First-principles data

MoSn2SSe5 (P3m1)
functional: PBEsol+DMFT
largest screened d-shell local moment in the paramagnetic phase: 0.926 μ_B
largest instantaneous d-shell magnetic moment: 2.074 μ_B
quasi-particle mass in units of the bare band mass: 1.803

chromium bismuth sulfide (CrBiS$_{2}$) (C2/m)
functional: PBEsol+DMFT
largest screened d-shell local moment in the paramagnetic phase: 3.099 μ_B
largest instantaneous d-shell magnetic moment: 3.322 μ_B

tungsten vanadium oxide (WV$_{2}$O$_{6}$) (P4$_{2}$/mnm), +0.75% uniaxial deformation along [100]
functional: PBEsol+DMFT
largest screened d-shell local moment in the paramagnetic phase: 1.905 μ_B
largest instantaneous d-shell magnetic moment: 2.150 μ_B

vanadium telluride (VTe$_{3}$) (Cmcm), at 1 GPa
functional: PBEsol+DMFT
largest screened d-shell local moment in the paramagnetic phase: 0.284 μ_B
largest instantaneous d-shell magnetic moment: 1.938 μ_B
quasi-particle mass in units of the bare band mass: 1.208

intermetallic MoGa$_{6}$ (Fm$\bar{3}$m)
functional: PBEsol+DMFT
largest screened d-shell local moment in the paramagnetic phase: 0.297 μ_B
largest instantaneous d-shell magnetic moment: 1.791 μ_B
quasi-particle mass in units of the bare band mass: 1.089

inverse Heusler CoGeMn$_{2}$ (F$\bar{4}$3m)
functional: PBEsol+DMFT
largest screened d-shell local moment in the paramagnetic phase: 2.789 μ_B
largest instantaneous d-shell magnetic moment: 3.110 μ_B

intermetallic TaNbMn$_{2}$Ni$_{4}$ (P4/mmm), -1% uniaxial deformation along [001]
functional: PBEsol+DMFT
largest screened d-shell local moment in the paramagnetic phase: 2.184 μ_B
largest instantaneous d-shell magnetic moment: 2.785 μ_B

Mg3NbAu4 (P4/mmm), -1% biaxial strain in the (001) plane
functional: PBEsol+DMFT
largest screened d-shell local moment in the paramagnetic phase: 0.173 μ_B
largest instantaneous d-shell magnetic moment: 1.797 μ_B
quasi-particle mass in units of the bare band mass: 1.089

Ni7Mg (Fm-3m), -1% biaxial strain in the (001) plane
functional: PBEsol+DMFT
largest screened d-shell local moment in the paramagnetic phase: 0.259 μ_B
largest instantaneous d-shell magnetic moment: 1.027 μ_B
quasi-particle mass in units of the bare band mass: 2.118

intermetallic Ti$_{6}$Co$_{5}$Ni (Immm)
functional: PBEsol+DMFT
largest screened d-shell local moment in the paramagnetic phase: 0.451 μ_B
largest instantaneous d-shell magnetic moment: 1.629 μ_B
quasi-particle mass in units of the bare band mass: 1.588

niobium tetratelluride (P4/mcc)
functional: PBEsol+DMFT
largest screened d-shell local moment in the paramagnetic phase: 0.070 μ_B
largest instantaneous d-shell magnetic moment: 1.742 μ_B
quasi-particle mass in units of the bare band mass: 1.061

intermetallic Ti$_{4}$CrMoNi$_{2}$ (P4/mmm)
functional: PBEsol+DMFT
largest screened d-shell local moment in the paramagnetic phase: 0.678 μ_B
largest instantaneous d-shell magnetic moment: 2.106 μ_B
quasi-particle mass in units of the bare band mass: 1.325

vanadium sulfide (VS$_{3}$) (P$\bar{1}$), +3% shear deformation between [100] and [010]
functional: PBEsol+DMFT
largest screened d-shell local moment in the paramagnetic phase: 1.017 μ_B
largest instantaneous d-shell magnetic moment: 1.929 μ_B
quasi-particle mass in units of the bare band mass: 3.178

zirconium vanadium antimonide (Zr$_{2}$VSb) (P4/mmm), using the Zr$_{2}$NbSb cell parameters
functional: PBEsol+DMFT
largest screened d-shell local moment in the paramagnetic phase: 1.002 μ_B
largest instantaneous d-shell magnetic moment: 2.082 μ_B
quasi-particle mass in units of the bare band mass: 1.663

intermetallic Pd$_{7}$Cu$_{2}$ (C2/m)
functional: PBEsol+DMFT
largest screened d-shell local moment in the paramagnetic phase: 0.116 μ_B
largest instantaneous d-shell magnetic moment: 0.701 μ_B
quasi-particle mass in units of the bare band mass: 1.156

AgNi2VS4 (P-42m)
functional: PBEsol+DMFT
largest screened d-shell local moment in the paramagnetic phase: 0.458 μ_B
largest instantaneous d-shell magnetic moment: 1.764 μ_B
quasi-particle mass in units of the bare band mass: 1.981

chromium sulfide (Cr$_{7}$S$_{8}$) (C2/m), using the Cr$_{7}$Se$_{8}$ cell parameters
functional: PBEsol+DMFT
largest screened d-shell local moment in the paramagnetic phase: 3.872 μ_B
largest instantaneous d-shell magnetic moment: 4.013 μ_B

intermetallic La$_{2}$Fe$_{17}$ (R$\bar{3}$m), (0001) plane strained biaxially by -2%
functional: PBEsol+DMFT
largest screened d-shell local moment in the paramagnetic phase: 1.299 μ_B
largest instantaneous d-shell magnetic moment: 2.179 μ_B
quasi-particle mass in units of the bare band mass: 2.731

intermetallic Co$_{3}$PtNi$_{2}$ (P2/m), +2.25% [010] uniaxial strain, lateral dimensions fixed
functional: PBEsol+DMFT
largest screened d-shell local moment in the paramagnetic phase: 1.205 μ_B
largest instantaneous d-shell magnetic moment: 1.749 μ_B
quasi-particle mass in units of the bare band mass: 2.684

FeNi2Te4 (C2/m)
functional: PBEsol+DMFT
largest screened d-shell local moment in the paramagnetic phase: 0.563 μ_B
largest instantaneous d-shell magnetic moment: 1.752 μ_B
quasi-particle mass in units of the bare band mass: 1.429

calcium titanium nitride (CaTiN$_{2}$) (P3m1)
functional: PBEsol+DMFT
largest screened d-shell local moment in the paramagnetic phase: 0.053 μ_B
largest instantaneous d-shell magnetic moment: 1.323 μ_B

molybdenum zirconium titanium oxide (MoZrTi$_{2}$O$_{8}$) (P422)
functional: PBEsol+DMFT
largest screened d-shell local moment in the paramagnetic phase: 1.800 μ_B
largest instantaneous d-shell magnetic moment: 2.155 μ_B

Rh4Co5 (I4/mmm)
functional: PBEsol+DMFT
largest screened d-shell local moment in the paramagnetic phase: 0.787 μ_B
largest instantaneous d-shell magnetic moment: 1.662 μ_B
quasi-particle mass in units of the bare band mass: 1.944

CoSn4 (P4/nbm), +1% biaxial strain in the (001) plane
functional: PBEsol+DMFT
largest screened d-shell local moment in the paramagnetic phase: 0.117 μ_B
largest instantaneous d-shell magnetic moment: 1.368 μ_B
quasi-particle mass in units of the bare band mass: 1.206

intermetallic RuCuAl$_{4}$ (C2/m), -3% uniaxial deformation along [100]
functional: PBEsol+DMFT
largest screened d-shell local moment in the paramagnetic phase: 0.043 μ_B
largest instantaneous d-shell magnetic moment: 1.383 μ_B
quasi-particle mass in units of the bare band mass: 1.071

Ti2VMoSe8 (Cm)
functional: PBEsol+DMFT
largest screened d-shell local moment in the paramagnetic phase: 0.819 μ_B
largest instantaneous d-shell magnetic moment: 1.910 μ_B
quasi-particle mass in units of the bare band mass: 1.537

intermetallic CrPt$_{2}$Al (P4/mmm)
functional: PBEsol+DMFT
largest screened d-shell local moment in the paramagnetic phase: 3.963 μ_B
largest instantaneous d-shell magnetic moment: 4.107 μ_B

intermetallic Pd$_{3}$In (Pm$\bar{3}$m)
functional: PBEsol+DMFT
largest screened d-shell local moment in the paramagnetic phase: 0.032 μ_B
largest instantaneous d-shell magnetic moment: 0.672 μ_B
quasi-particle mass in units of the bare band mass: 1.052

intermetallic CrZn$_{6}$Ga$_{6}$ (C2/m)
functional: PBEsol+DMFT
largest screened d-shell local moment in the paramagnetic phase: 2.812 μ_B
largest instantaneous d-shell magnetic moment: 3.228 μ_B

niobium dioxide (Pa$\bar{3}$)
functional: PBEsol+DMFT
largest screened d-shell local moment in the paramagnetic phase: 0.424 μ_B
largest instantaneous d-shell magnetic moment: 1.490 μ_B
quasi-particle mass in units of the bare band mass: 1.514

barium tantalum cobalt oxide (BaTaCoO$_{6}$) (P312), using the BaTaRhO$_{6}$ cell parameters
functional: PBEsol+DMFT
largest screened d-shell local moment in the paramagnetic phase: 1.960 μ_B
largest instantaneous d-shell magnetic moment: 2.325 μ_B

intermetallic LaMoAl$_{4}$ (Pmma), using the LaFeAl$_{4}$ cell parameters
functional: PBEsol+DMFT
largest screened d-shell local moment in the paramagnetic phase: 0.367 μ_B
largest instantaneous d-shell magnetic moment: 1.746 μ_B
quasi-particle mass in units of the bare band mass: 1.223